Crystal & Space group & Method & Result \\
\hline
Ca2Au3Al4Ge & P-4m2 & r²SCAN & 3d-projected local density of states at the Fermi level per eV per calcium atom 0.42; 5d-projected local density of states at the Fermi level per eV per gold atom 0.088; 3p-projected local density of states at the Fermi level per eV per aluminum atom 0.44; 4s-projected local density of states at the Fermi level per eV per germanium atom 0.084; 4p-projected local density of states at the Fermi level per eV per germanium atom 0.30 \\
tetragonal BaIrIn$_5$ & P4/mmm & r²SCAN & 5d-projected local density of states at the Fermi level per eV per barium atom 0.39; 5d-projected local density of states at the Fermi level per eV per iridium atom 0.32; 5s-projected local density of states at the Fermi level per eV per indium atom 0.039; 5p-projected local density of states at the Fermi level per eV per indium atom 0.24 \\
tetragonal V$_4$Ru$_5$Si & P4/mmm & r²SCAN & 3d-projected local density of states at the Fermi level per eV per vanadium atom 1.47; 4d-projected local density of states at the Fermi level per eV per ruthenium atom 0.49; 3p-projected local density of states at the Fermi level per eV per silicon atom 0.069 \\
monoclinic Y$_5$Co$_2$ & C2/c & r²SCAN & 4d-projected local density of states at the Fermi level per eV per yttrium atom 0.93; 3d-projected local density of states at the Fermi level per eV per cobalt atom 0.43 \\
tetragonal YIr$_2$Al$_9$ & I4$_1$/amd & r²SCAN & 4d-projected local density of states at the Fermi level per eV per yttrium atom 0.66; 5d-projected local density of states at the Fermi level per eV per iridium atom 0.27; 3p-projected local density of states at the Fermi level per eV per aluminum atom 0.21 \\
monoclinic La$_5$Si$_5$I$_3$ & C2/m & r2SCAN+rVV10 & 5d-projected local density of states at the Fermi level per eV per lanthanum atom 0.53; 4f-projected local density of states at the Fermi level per eV per lanthanum atom 0.090; 3p-projected local density of states at the Fermi level per eV per silicon atom 0.18; 5p-projected local density of states at the Fermi level per eV per iodine atom 0.033 \\
tetragonal Zr$_2$SiAs$_3$ & P$\bar{4}$m2 & r²SCAN & 4d-projected local density of states at the Fermi level per eV per zirconium atom 0.30; 3p-projected local density of states at the Fermi level per eV per silicon atom 0.15; 4s-projected local density of states at the Fermi level per eV per arsenic atom 0.019; 4p-projected local density of states at the Fermi level per eV per arsenic atom 0.22 \\
monoclinic TaNi$_2$TeSe$_2$ & P2$_1$/m & r2SCAN+rVV10 & 3d-projected local density of states at the Fermi level per eV per nickel atom 0.66; 5d-projected local density of states at the Fermi level per eV per tantalum atom 0.32; 5s-projected local density of states at the Fermi level per eV per tellurium atom 0.007; 5p-projected local density of states at the Fermi level per eV per tellurium atom 0.29; 4p-projected local density of states at the Fermi level per eV per selenium atom 0.28 \\
triclinic Mg$_8$Ga$_3$Sn$_3$ & P$\bar{1}$ & r²SCAN & 4s-projected local density of states at the Fermi level per eV per gallium atom 0.11; 4p-projected local density of states at the Fermi level per eV per gallium atom 0.42; 5s-projected local density of states at the Fermi level per eV per tin atom 0.062; 5p-projected local density of states at the Fermi level per eV per tin atom 0.42 \\
hexagonal Lu$_6$FeSb$_2$ & P$\bar{6}$2m & r²SCAN & 5d-projected local density of states at the Fermi level per eV per lutetium atom 0.66; 4f-projected local density of states at the Fermi level per eV per lutetium atom 0.002; 3d-projected local density of states at the Fermi level per eV per iron atom 0.27; 5s-projected local density of states at the Fermi level per eV per antimony atom 0.011; 5p-projected local density of states at the Fermi level per eV per antimony atom 0.10 \\
orthorhombic Y$_2$InAl$_2$ & Cmmm & r²SCAN & 4d-projected local density of states at the Fermi level per eV per yttrium atom 0.84; 5s-projected local density of states at the Fermi level per eV per indium atom 0.014; 5p-projected local density of states at the Fermi level per eV per indium atom 0.37; 3p-projected local density of states at the Fermi level per eV per aluminum atom 0.21 \\
hexagonal MgNi$_6$Sn & P$\bar{6}$m2 & r²SCAN & 3d-projected local density of states at the Fermi level per eV per nickel atom 0.79; 5s-projected local density of states at the Fermi level per eV per tin atom 0.033; 5p-projected local density of states at the Fermi level per eV per tin atom 0.19 \\
tetragonal Sc$_5$Mg$_2$Ni$_2$Au & P4/mbm & r²SCAN & 3d-projected local density of states at the Fermi level per eV per scandium atom 0.80; 3d-projected local density of states at the Fermi level per eV per nickel atom 0.12; 5d-projected local density of states at the Fermi level per eV per gold atom 0.046 \\
hexagonal Li$_3$Zn$_2$Sn$_4$ & P6$_3$/mmc & r²SCAN & 3d-projected local density of states at the Fermi level per eV per zinc atom 0.010; 5s-projected local density of states at the Fermi level per eV per tin atom 0.018; 5p-projected local density of states at the Fermi level per eV per tin atom 0.36 \\
SrLaIn6 & P4/mmm & r²SCAN & 4d-projected local density of states at the Fermi level per eV per strontium atom 0.53; 5d-projected local density of states at the Fermi level per eV per lanthanum atom 0.75; 4f-projected local density of states at the Fermi level per eV per lanthanum atom 0.15; 5s-projected local density of states at the Fermi level per eV per indium atom 0.11; 5p-projected local density of states at the Fermi level per eV per indium atom 0.38 \\
orthorhombic SrMg$_2$Zn & Cmcm & r²SCAN & 4d-projected local density of states at the Fermi level per eV per strontium atom 0.84; 3d-projected local density of states at the Fermi level per eV per zinc atom 0.004 \\
Zn2SiAs3 & Imm2 & r²SCAN & 3d-projected local density of states at the Fermi level per eV per zinc atom 0.016; 3p-projected local density of states at the Fermi level per eV per silicon atom 0.016; 4s-projected local density of states at the Fermi level per eV per arsenic atom 0.005; 4p-projected local density of states at the Fermi level per eV per arsenic atom 0.33 \\
tetragonal MnRhAu$_2$ & P4/mmm & r²SCAN & 3d-projected local density of states at the Fermi level per eV per manganese atom 0.17; 4d-projected local density of states at the Fermi level per eV per rhodium atom 1.20; 5d-projected local density of states at the Fermi level per eV per gold atom 0.16 \\
hexagonal LaNiZn$_4$ & P$\bar{6}$m2 & r²SCAN & 5d-projected local density of states at the Fermi level per eV per lanthanum atom 1.05; 4f-projected local density of states at the Fermi level per eV per lanthanum atom 0.11; 3d-projected local density of states at the Fermi level per eV per nickel atom 0.71; 3d-projected local density of states at the Fermi level per eV per zinc atom 0.010 \\
Sr2CoReO6 & #148 & r2SCAN+U & 4d-projected local density of states at the Fermi level per eV per strontium atom 0.027; 3d-projected local density of states at the Fermi level per eV per cobalt atom 0.036; 5d-projected local density of states at the Fermi level per eV per rhenium atom 0.58; 2p-projected local density of states at the Fermi level per eV per oxygen atom 0.060 \\
YRuP & P-62m & r²SCAN & 4d-projected local density of states at the Fermi level per eV per yttrium atom 0.27; 4d-projected local density of states at the Fermi level per eV per ruthenium atom 0.39; 3p-projected local density of states at the Fermi level per eV per phosphorus atom 0.077 \\
orthorhombic YbPt & Pnma & r²SCAN & 5d-projected local density of states at the Fermi level per eV per ytterbium atom 0.31; 4f-projected local density of states at the Fermi level per eV per ytterbium atom 3.75; 5d-projected local density of states at the Fermi level per eV per platinum atom 0.15 \\
rhombohedral Y$_3$O & R$\bar{3}$c & r²SCAN & 4d-projected local density of states at the Fermi level per eV per yttrium atom 0.94; 2p-projected local density of states at the Fermi level per eV per oxygen atom 0.050 \\
monoclinic Ni$_7$Si$_3$ & C2/m & r²SCAN & 3d-projected local density of states at the Fermi level per eV per nickel atom 0.56; 3p-projected local density of states at the Fermi level per eV per silicon atom 0.30 \\